SbI<sub>3</sub>/phosphorene van der Waals heterostructure / HSE06 with r2SCAN's spin-orbit shift / theoretical E<sub>g</sub>(phosphorene): 1.554 eV / theoretical E<sub>g</sub>(SbI<sub>3</sub>): 2.416 eV
MoSTe/HfSe<sub>2</sub> van der Waals heterostructure / HSE06 with r2SCAN's spin-orbit shift (remark: unreliable, as it has next to no gap) / theoretical E<sub>g</sub>(HfSe<sub>2</sub>): 1.132 eV / theoretical E<sub>g</sub>(MoSTe): 1.490 eV
Mo<sub>0.25</sub>W<sub>0.75</sub>S<sub>2</sub>/MoSeTe van der Waals heterostructure / HSE06 with r2SCAN's spin-orbit shift / theoretical E<sub>g</sub>(MoSeTe): 1.592 eV / theoretical E<sub>g</sub>(Mo<sub>0.25</sub>W<sub>0.75</sub>S<sub>2</sub>): 2.048 eV
WTeSe/HfS<sub>2</sub> van der Waals heterostructure / HSE06 with r2SCAN's spin-orbit shift / theoretical E<sub>g</sub>(HfS<sub>2</sub>): 2.007 eV / theoretical E<sub>g</sub>(WTeSe): 1.493 eV
WTeS/MoS<sub>2</sub> van der Waals heterostructure / HSE06 with r2SCAN's spin-orbit shift / theoretical E<sub>g</sub>(MoS<sub>2</sub>): 2.074 eV / theoretical E<sub>g</sub>(WTeS): 1.649 eV
SnS<sub>2</sub>/PtS<sub>2</sub> van der Waals heterostructure / HSE06 with r2SCAN's spin-orbit shift / theoretical E<sub>g</sub>(PtS<sub>2</sub>): 2.621 eV / theoretical E<sub>g</sub>(SnS<sub>2</sub>): 2.457 eV
MoSeTe/HfS<sub>2</sub> van der Waals heterostructure / HSE06 with r2SCAN's spin-orbit shift (remark: unreliable, as it has next to no gap) / theoretical E<sub>g</sub>(HfS<sub>2</sub>): 2.007 eV / theoretical E<sub>g</sub>(MoSeTe): 1.592 eV
In2Se3-tet/In2Se3-oct van der Waals heterostructure / HSE06 with r2SCAN's spin-orbit shift (remark: unreliable, as it has next to no gap) / theoretical E<sub>g</sub>(In<sub>2</sub>Se<sub>3</sub>-oct): 1.504 eV / theoretical E<sub>g</sub>(In<sub>2</sub>Se<sub>3</sub>-tet): 1.504 eV
SnSe<sub>2</sub>/HfSeS van der Waals heterostructure / HSE06 with r2SCAN's spin-orbit shift / theoretical E<sub>g</sub>(HfSeS): 1.411 eV / theoretical E<sub>g</sub>(SnSe<sub>2</sub>): 1.452 eV
ZrSe<sub>2</sub>/WTe<sub>2</sub> van der Waals heterostructure / HSE06 with r2SCAN's spin-orbit shift (remark: unreliable, as it has next to no gap) / theoretical E<sub>g</sub>(WTe<sub>2</sub>): 1.139 eV / theoretical E<sub>g</sub>(ZrSe<sub>2</sub>): 1.075 eV
BiI<sub>3</sub>/In2Se3-tet van der Waals heterostructure / HSE06 with r2SCAN's spin-orbit shift / theoretical E<sub>g</sub>(In<sub>2</sub>Se<sub>3</sub>-tet): 1.504 eV / theoretical E<sub>g</sub>(BiI<sub>3</sub>): 2.164 eV
CdPSe<sub>3</sub>/HfNI van der Waals heterostructure / HSE06 with r2SCAN's spin-orbit shift / theoretical E<sub>g</sub>(HfNI): 1.367 eV / theoretical E<sub>g</sub>(CdPSe<sub>3</sub>): 2.368 eV
InSe/ZrNI van der Waals heterostructure / HSE06 with r2SCAN's spin-orbit shift / theoretical E<sub>g</sub>(ZrNI): 1.168 eV / theoretical E<sub>g</sub>(InSe): 2.388 eV
InSe/MoSeTe van der Waals heterostructure / HSE06 with r2SCAN's spin-orbit shift / theoretical E<sub>g</sub>(MoSeTe): 1.592 eV / theoretical E<sub>g</sub>(InSe): 2.388 eV
Mo0.75W0.25S2 on HfSe2 / HSE06 with r2SCAN's spin-orbit shift / theoretical E<sub>g</sub>(HfSe<sub>2</sub>): 1.132 eV / theoretical E<sub>g</sub>(Mo<sub>0.75</sub>W<sub>0.25</sub>S<sub>2</sub>): 2.064 eV
HfSeS/Mo<sub>0.75</sub>W<sub>0.25</sub>S<sub>2</sub> van der Waals heterostructure / HSE06 with r2SCAN's spin-orbit shift / theoretical E<sub>g</sub>(Mo<sub>0.75</sub>W<sub>0.25</sub>S<sub>2</sub>): 2.064 eV / theoretical E<sub>g</sub>(HfSeS): 1.411 eV
MoSi<sub>2</sub>N<sub>4</sub>/MgAl<sub>2</sub>Se<sub>4</sub> van der Waals heterostructure / HSE06 with r2SCAN's spin-orbit shift / theoretical E<sub>g</sub>(MgAl<sub>2</sub>Se<sub>4</sub>): 2.101 eV / theoretical E<sub>g</sub>(MoSi<sub>2</sub>N<sub>4</sub>): 2.396 eV
HfS2 on GaS / HSE06 with r2SCAN's spin-orbit shift / theoretical E<sub>g</sub>(GaS): 3.297 eV / theoretical E<sub>g</sub>(HfS<sub>2</sub>): 2.007 eV
PtSeTe/HfS<sub>2</sub> van der Waals heterostructure / HSE06 with r2SCAN's spin-orbit shift (remark: unreliable, as it has next to no gap) / theoretical E<sub>g</sub>(HfS<sub>2</sub>): 2.007 eV / theoretical E<sub>g</sub>(PtSeTe): 1.131 eV
MoTeSe/WSe<sub>2</sub> van der Waals heterostructure / HSE06 with r2SCAN's spin-orbit shift / theoretical E<sub>g</sub>(WSe<sub>2</sub>): 1.720 eV / theoretical E<sub>g</sub>(MoTeSe): 1.592 eV
InSe/BiOBr van der Waals heterostructure / HSE06 with r2SCAN's spin-orbit shift / theoretical E<sub>g</sub>(BiOBr): 3.083 eV / theoretical E<sub>g</sub>(InSe): 2.388 eV
HgI2 on ZrS3 / HSE06 with r2SCAN's spin-orbit shift / theoretical E<sub>g</sub>(ZrS<sub>3</sub>): 2.013 eV / theoretical E<sub>g</sub>(HgI<sub>2</sub>): 2.560 eV
MoSTe/WSeS van der Waals heterostructure / HSE06 with r2SCAN's spin-orbit shift / theoretical E<sub>g</sub>(WSeS): 1.904 eV / theoretical E<sub>g</sub>(MoSTe): 1.490 eV
HfSe<sub>3</sub>/ZrS<sub>2</sub> van der Waals heterostructure / HSE06 with r2SCAN's spin-orbit shift / theoretical E<sub>g</sub>(ZrS<sub>2</sub>): 1.981 eV / theoretical E<sub>g</sub>(HfSe<sub>3</sub>): 1.053 eV